Calculated properties

| Crystal | Space group | System | Functional | Result |
|---|---|---|---|---|
| silver(III) oxide | Fdd2 | - | HSE06@PBE | computed smallest direct gap 1.856 eV |
| Au₈Ca₃ | Im3̄m | - | MACE-MPA-0 (machine-learned potential) | frequency of the lowest Γ-point optical mode (negative values denote imaginary frequencies) -40.62 cm-1 |
| cadmium germanium nitride | P3m1 | +3% biaxial strain in the (0001) plane, other dimensions held | rSCAN | electronic density of states near the Fermi level (within about 0.2 eV) 0.139 states/eV per atom |
| Hf2Ta3C5 | R-3m | +1% uniaxial strain along [1-100] | DFT (PBEsol) | cell length a 3.210 angstrom; unit-cell parameter c 38.97 angstrom; density 13.83 g cm⁻³; ⟨d_NN⟩ 2.246 angstrom; shortest C nearest-neighbour distance 2.229 angstrom; d_max from C to its first coordination shell 2.309 angstrom |